Simulation summary

- TcNa<sub>3</sub>N<sub>3</sub> (P2<sub>1</sub>/c, No. 14): an optimally tuned hybrid (PBE-based, with a spin-orbit correction) calculated excess of the least direct gap over the band gap, by the optimally tuned hybrid 0.18 eV
- Ga<sub>4</sub>K<sub>2</sub>O<sub>7</sub> (P-31m, No. 162): an optimally tuned hybrid (PBE-based, with a spin-orbit correction) calculated excess of the least direct gap over the band gap, by the optimally tuned hybrid 0.04 eV
- NaSbSe<sub>2</sub> (R-3m, No. 166): an optimally tuned hybrid (PBE-based, with a spin-orbit correction) calculated excess of the least direct gap over the band gap, by the optimally tuned hybrid 0.20 eV
- K3AlO3 (C2/m): an optimally tuned hybrid (PBE-based) calculated excess of the least direct gap over the band gap, by the optimally tuned hybrid 0.02 eV, tuned share of exact exchange at short range 32.2 %, spread of the Wannier function that it's tuned on 1.14 Å²
- BaSiN<sub>2</sub> (Cmce, No. 64): an optimally tuned hybrid (PBE-based, with a spin-orbit correction) calculated excess of the least direct gap over the band gap, by the optimally tuned hybrid 0.16 eV
- LiZnP (F-43m): an optimally tuned hybrid (PBE-based, with a spin-orbit correction) calculated excess of the least direct gap over the band gap, by the optimally tuned hybrid 0.64 eV
- PbSr<sub>2</sub>O<sub>4</sub> (Pbam, No. 55): an optimally tuned hybrid (PBE-based, with a spin-orbit correction) calculated excess of the least direct gap over the band gap, by the optimally tuned hybrid 0.19 eV
- BaCu2SnS4 (P3121): an optimally tuned hybrid (PBE-based, with a spin-orbit correction) calculated excess of the least direct gap over the band gap, by the optimally tuned hybrid 0.01 eV
- tetragonal InAgSe<sub>2</sub>: an optimally tuned hybrid (PBE-based, with a spin-orbit correction) calculated excess of the least direct gap over the band gap, by the optimally tuned hybrid 0.00 eV
- mullite-type Ga<sub>4</sub>Bi<sub>2</sub>O<sub>9</sub>: an optimally tuned hybrid (PBE-based, with a spin-orbit correction) calculated excess of the least direct gap over the band gap, by the optimally tuned hybrid 0.06 eV
- Cu<sub>2</sub>Nd<sub>4</sub>O<sub>7</sub> (C2/m, No. 12): an optimally tuned hybrid (PBE-based) (remark: 4f levels left out) calculated excess of the least direct gap over the band gap, by the optimally tuned hybrid 0.29 eV, tuned share of exact exchange at short range 29.6 %, spread of the Wannier function that it's tuned on 0.53 Å²
- ScCuSrS<sub>3</sub> (Cmcm, No. 63): an optimally tuned hybrid (PBE-based, with a spin-orbit correction) calculated excess of the least direct gap over the band gap, by the optimally tuned hybrid 0.24 eV
- cubic elpasolite YNaCs<sub>2</sub>F<sub>6</sub>: an optimally tuned hybrid (PBE-based, with a spin-orbit correction) calculated excess of the least direct gap over the band gap, by the optimally tuned hybrid 0.00 eV
- MgBeSn2As4 (I-4): an optimally tuned hybrid (PBE-based, with a spin-orbit correction) calculated excess of the least direct gap over the band gap, by the optimally tuned hybrid 0.00 eV
- BiSbS<sub>3</sub> (Pnma, No. 62): an optimally tuned hybrid (PBE-based, with a spin-orbit correction) calculated excess of the least direct gap over the band gap, by the optimally tuned hybrid 0.00 eV
- SnAg<sub>2</sub>BaS<sub>4</sub> (I222, No. 23): an optimally tuned hybrid (PBE-based, with a spin-orbit correction) calculated excess of the least direct gap over the band gap, by the optimally tuned hybrid 0.56 eV